| compound | symmetry | system | method | remark | result |
|---|---|---|---|---|---|
| tetragonal KNaGdTaO5 | P4/nmm | fluorine replacing oxygen (F_O) (4-fold site), 1 in 20 | HSE06 hybrid DFT | doubtful | M_tot per cell 27.5 μB; maximum local spin moment 6.829 μB |
| Rh6In3B2Sn2 | P-62m | neutral Rh vacancy, 26-atom cell, from the pure elements | optB88-vdW | doubtful: it includes the strain energy of another functional's geometry | E_form 1.52 eV |
| monoclinic Mg2HfZr3N6 | C2/m | - | SevenNet-0 (machine-learned potential) | - | G_VRH 104.9 GPa; polycrystalline Young's modulus (Hill) 267.6 GPa; VRH Poisson's ratio 0.275; longitudinal sound velocity v_l (polycrystalline) 7.018 km/s; transverse acoustic velocity v_T in polycrystalline form 3.908 km/s; Debye temperature from elastic constants 569.4 K |
| monoclinic Fe5O8 | C2/m | (1 0 0) surface, 14.3 Å film | HSE12s | - | maximum local spin moment 4.291 μB |
| trigonal ZrTa2SiC4 | P3m1 | yttrium replacing zirconium (Y_Zr), 1 in 4 | GGA-PBEsol | - | energy of substitution 0.72 eV |
| tetragonal MgHgTe2 | I-42d | (1 1 0) surface, 6.8 Å film | DFT-LDA | - | VBM depth below vacuum 5.50 eV |
| tetragonal Mg2Sn5 | P4/mbm | (1 0 1) surface, 7.7 Å film | r2SCAN+D3(BJ)-ATM | doubtful: it includes the strain energy of another functional's geometry | specific surface energy 0.64 J/m^2 |
| trigonal K2PdF6 (potassium hexafluoropalladate(IV)) | P-3m1 | - | HSE06 hybrid DFT | - | calculated maximum gap around the Fermi energy 4.399 eV; calculated energy gap between occupied and unoccupied states 4.399 eV |
| monoclinic Zn6S5Se | C2 | (1 0 0) surface, 11.5 Å film | HSE12 | - | calculated bandgap energy 3.64 eV |
| W3VS7Te | P3m1 | neutral S vacancy (site 4 of 7), 36-atom cell, from the pure elements | vdW-DF-C09 | doubtful: it includes the strain energy of another functional's geometry | E_form 3.92 eV |
| BaVS3 | C2221 | (110) surface, 5.7 Å film | r2SCAN meta-GGA | - | magnetic moment 0.20 Bohr magnetons per atom |
| MgLaRu | P31m | neutral H interstitial, 27-atom cell | r2SCAN meta-GGA | - | largest atomic shift in the host crystal 0.361 Å |
| Hf2VS4Se2 | C2/m | sheet, 1 layer | r2SCAN+rVV10 | - | work function Φ 6.05 eV |
| tetragonal ZrMoN | P4/nmm | - | SCAN+rVV10 | doubtful: it includes the strain energy of another functional's geometry | formation energy -1.35 eV atom⁻¹ |
| monoclinic La5Ga2 | C2/c | (0 0 1) surface, 13.0 Å film | GGA-PBEsol | - | nearest-neighbor distance averaged over all atoms 3.084 Å; film thickness (nucleus to nucleus) 11.61 Å; shortest interatomic distance d_min 2.905 Å |
| tetragonal Ti3MnRh2 | P4/mmm | neutral manganese monovacancy (V_Mn), 24-atom cell, from the pure elements | GGA-PBEsol | - | E_form 1.88 eV |